compound	space group	functional	remark	result
KCrSnS4	No. 6	r2SCAN+rVV10	-	VB1–VB2 splitting at the VBM 0.18 eV; minimum interband spacing to the next-higher band over near-edge electron states 0.95 eV; smallest energy separation to the next band among states near the valence band maximum 0.07 eV
W2XeS4	No. 187	r2SCAN+rVV10	-	VB1–VB2 splitting at the VBM 1.17 eV; minimum interband spacing to the next-higher band over near-edge electron states 0.21 eV; minimum direct VB1–VB2 splitting near the VBM 0.88 eV
CaY2H4O2	No. 139	DFT (r2SCAN)	-	VB1–VB2 splitting at the VBM 2.16 eV; minimum interband spacing to the next-higher band over near-edge electron states 0.74 eV; smallest energy separation to the next band among states near the valence band maximum 2.00 eV
Ga3AsS3	No. 31	DFT (r2SCAN)	-	VB1–VB2 splitting at the VBM 0.19 eV; minimum interband spacing to the next-higher band over near-edge electron states 0.44 eV; smallest energy separation to the next band among states near the valence band maximum 0.11 eV; larger of the average electron and hole effective masses 0.34 mₑ
mixed-valence perovskite CsAuI3	-	r2SCAN+rVV10	-	VB1–VB2 splitting at the VBM 0.57 eV; minimum interband spacing to the next-higher band over near-edge electron states 1.86 eV; smallest energy separation to the next band among states near the valence band maximum 0.39 eV; splitting between the spin-up and spin-down conduction band minima 0.00 eV; abs(Ev↑ − Ev↓) 0.00 eV
dolomite-type Mg0.5Cd0.5CO3	No. 148	DFT (r2SCAN)	-	VB1–VB2 splitting at the VBM 0.43 eV; minimum interband spacing to the next-higher band over near-edge electron states 1.19 eV; smallest energy separation to the next band among states near the valence band maximum 0.02 eV
LiSbTeO6	No. 146	DFT (r2SCAN)	-	VB1–VB2 splitting at the VBM 0.11 eV
TlFeF4	No. 123	DFT (r2SCAN)	-	VB1–VB2 splitting at the VBM 0.82 eV; minimum interband spacing to the next-higher band over near-edge electron states 0.11 eV; smallest energy separation to the next band among states near the valence band maximum 0.76 eV
KCrTe	No. 129	r2SCAN+rVV10	-	VB1–VB2 splitting at the VBM 0.00 eV; minimum interband spacing to the next-higher band over near-edge electron states 0.78 eV; smallest energy separation to the next band among states near the valence band maximum 0.00 eV
SnNCl	No. 59	DFT (r2SCAN)	-	VB1–VB2 splitting at the VBM 1.28 eV; minimum interband spacing to the next-higher band over near-edge electron states 1.17 eV; smallest energy separation to the next band among states near the valence band maximum 0.14 eV; electron effective mass averaged in the layer plane from r2SCAN 0.25 mₑ
KMn4As3	No. 123	r2SCAN+rVV10	-	VB1–VB2 splitting at the VBM 0.00 eV; minimum interband spacing to the next-higher band over near-edge electron states 0.00 eV; smallest energy separation to the next band among states near the valence band maximum 0.00 eV
MoO2Br2	Cc	r2SCAN+rVV10	-	VB1–VB2 splitting at the VBM 0.10 eV; minimum interband spacing to the next-higher band over near-edge electron states 0.09 eV; smallest energy separation to the next band among states near the valence band maximum 0.02 eV; splitting between the spin-up and spin-down conduction band minima 0.00 eV; abs(Ev↑ − Ev↓) 0.00 eV; average in-plane hole effective mass 1.40 mₑ
Ruddlesden–Popper NaLaTiO4	-	a calculation of effective masses (r2SCAN on HSE06's structure, without spin-orbit coupling)	-	VB1–VB2 splitting at the VBM 0.49 eV; minimum interband spacing to the next-higher band over near-edge electron states 0.00 eV; smallest energy separation to the next band among states near the valence band maximum 0.00 eV
TlCuZrS3	No. 63	DFT (r2SCAN)	-	VB1–VB2 splitting at the VBM 0.28 eV; minimum interband spacing to the next-higher band over near-edge electron states 0.00 eV; smallest energy separation to the next band among states near the valence band maximum 0.17 eV; larger of the average electron and hole effective masses 0.84 mₑ
zinc-blende CuCl	No. 216	r2SCAN+rVV10	-	VB1–VB2 splitting at the VBM 0.00 eV; smallest energy separation to the next band among states near the valence band maximum 0.00 eV; splitting between the spin-up and spin-down conduction band minima 0.00 eV; abs(Ev↑ − Ev↓) 0.00 eV
Mg3ScO3N	No. 129	a calculation of effective masses (r2SCAN on HSE06's structure, without spin-orbit coupling)	-	VB1–VB2 splitting at the VBM 0.00 eV; minimum interband spacing to the next-higher band over near-edge electron states 1.09 eV; smallest energy separation to the next band among states near the valence band maximum 0.00 eV; direction-averaged effective mass of electrons or holes, whichever is heavier (r2SCAN) 0.44 mₑ
Ba4ZnTiTa2O12	No. 123	DFT (r2SCAN)	-	VB1–VB2 splitting at the VBM 0.78 eV; minimum interband spacing to the next-higher band over near-edge electron states 0.72 eV; smallest energy separation to the next band among states near the valence band maximum 0.07 eV; splitting between the spin-up and spin-down conduction band minima 0.00 eV; abs(Ev↑ − Ev↓) 0.00 eV
Ag2FeGaTe4	P-4m2	r2SCAN+rVV10	-	VB1–VB2 splitting at the VBM 0.35 eV; minimum interband spacing to the next-higher band over near-edge electron states 0.04 eV; smallest energy separation to the next band among states near the valence band maximum 0.25 eV
3R-ZnIn2S4	-	r2SCAN+rVV10	-	VB1–VB2 splitting at the VBM 0.00 eV; minimum interband spacing to the next-higher band over near-edge electron states 1.41 eV; smallest energy separation to the next band among states near the valence band maximum 0.00 eV; splitting between the spin-up and spin-down conduction band minima 0.00 eV; abs(Ev↑ − Ev↓) 0.00 eV; average in-plane hole effective mass 0.54 mₑ
Zn2P2Se6	No. 148	DFT (r2SCAN)	-	VB1–VB2 splitting at the VBM 0.63 eV; minimum interband spacing to the next-higher band over near-edge electron states 0.69 eV; smallest energy separation to the next band among states near the valence band maximum 0.34 eV; average in-plane hole effective mass (r2SCAN) 0.50 mₑ
Sr2MgO2Cl2	No. 139	r2SCAN+rVV10	-	VB1–VB2 splitting at the VBM 0.50 eV; minimum interband spacing to the next-higher band over near-edge electron states 0.67 eV; smallest energy separation to the next band among states near the valence band maximum 0.49 eV; splitting between the spin-up and spin-down conduction band minima 0.00 eV; abs(Ev↑ − Ev↓) 0.00 eV; larger of the average electron and hole effective masses 1.81 mₑ
Ca2BiO2Br3	No. 63	PBE+D3	-	VB1–VB2 splitting at the VBM 0.52 eV; smallest energy separation to the next band among states near the valence band maximum 0.13 eV; heavier-to-lighter carrier mean effective mass ratio 3.66; larger of the average electron and hole effective masses 2.39 mₑ
ordered ZrNI0.5Cl0.5	No. 25	r2SCAN+rVV10	-	VB1–VB2 splitting at the VBM 0.35 eV; minimum interband spacing to the next-higher band over near-edge electron states 1.28 eV; smallest energy separation to the next band among states near the valence band maximum 0.29 eV; average in-plane hole effective mass 0.37 mₑ
BaIn2W2O8	R-3m	DFT (r2SCAN)	-	VB1–VB2 splitting at the VBM 2.88 eV; minimum interband spacing to the next-higher band over near-edge electron states 0.69 eV; smallest energy separation to the next band among states near the valence band maximum 2.75 eV
ordered MoTe1.5Se0.5	No. 156	r2SCAN+rVV10	-	VB1–VB2 splitting at the VBM 0.79 eV; average in-plane hole effective mass 1.09 mₑ
InSn2IBr4	I4/mcm	r2SCAN+rVV10	-	VB1–VB2 splitting at the VBM 0.49 eV; minimum interband spacing to the next-higher band over near-edge electron states 0.84 eV; smallest energy separation to the next band among states near the valence band maximum 0.00 eV
K4BaP2Se	No. 140	r2SCAN+rVV10	-	VB1–VB2 splitting at the VBM 0.02 eV; minimum interband spacing to the next-higher band over near-edge electron states 0.77 eV; smallest energy separation to the next band among states near the valence band maximum 0.00 eV; larger of the average electron and hole effective masses 0.56 mₑ; electron vs. hole anisotropy contrast 21.7
InNbO3	No. 160	DFT (r2SCAN)	or more	VB1–VB2 splitting at the VBM 3.00 eV; smallest energy separation to the next band among states near the valence band maximum 3.00 eV
monoclinic Zn3(BO3)2	-	DFT (r2SCAN)	-	VB1–VB2 splitting at the VBM 0.09 eV; minimum interband spacing to the next-higher band over near-edge electron states 1.16 eV; smallest energy separation to the next band among states near the valence band maximum 0.02 eV; splitting between the spin-up and spin-down conduction band minima 0.00 eV; abs(Ev↑ − Ev↓) 0.00 eV
CsAuIBr2	No. 139	r2SCAN+rVV10	-	VB1–VB2 splitting at the VBM 0.52 eV; minimum interband spacing to the next-higher band over near-edge electron states 2.34 eV; smallest energy separation to the next band among states near the valence band maximum 0.39 eV; larger of the average electron and hole effective masses 0.24 mₑ
Ca2ZnN2	No. 139	DFT (r2SCAN)	-	VB1–VB2 splitting at the VBM 0.00 eV; minimum interband spacing to the next-higher band over near-edge electron states 2.87 eV; smallest energy separation to the next band among states near the valence band maximum 0.00 eV; larger of the average electron and hole effective masses 1.24 mₑ
Ge2SiH	No. 166	r2SCAN+rVV10	-	VB1–VB2 splitting at the VBM 0.00 eV; minimum interband spacing to the next-higher band over near-edge electron states 0.37 eV; smallest energy separation to the next band among states near the valence band maximum 0.00 eV; splitting between the spin-up and spin-down conduction band minima 0.00 eV; abs(Ev↑ − Ev↓) 0.00 eV; average in-plane me* 0.10 mₑ